Computed values

Q: What does HSE06 on r²SCAN geometries give for GaN (space group P63mc) doped with 1.2×10²¹ cm⁻³ Se (2.78% of the N sublattice) (periodic neutral impurities, r2SCAN lattice of the undoped host, spin-orbit coupling neglected) (remark: this method missed its lab check)?
A: The optical effective mass for E ∥ c (pure host, rigid bands, equal electron count) is 0.413 mₑ and the basal-plane (⊥ c) electron conductivity mass of the pristine host under equivalent rigid-band n-type doping is 0.465 mₑ.